HSE06 hybrid DFT predicts that trigonal BiK2RbCs3As in P3m1, no. 156 ((2,2) superlattice) has an E_f of -0.37 eV per atom. optB88-vdW predicts that FeB-type ZrGe (remark: doubtful: it includes the strain energy of another functional's geometry) has an E_f of -0.74 eV per atom. HSE06 hybrid DFT gives monoclinic Cu2MoTaTi2 in P21/m, no. 11 ((2,2) superlattice) an E_f of -0.11 eV per atom. GGA-PBEsol gives tetragonal Pt2CrV in P4/mmm, no. 123 ((2,2) superlattice) an E_f of -0.34 eV per atom.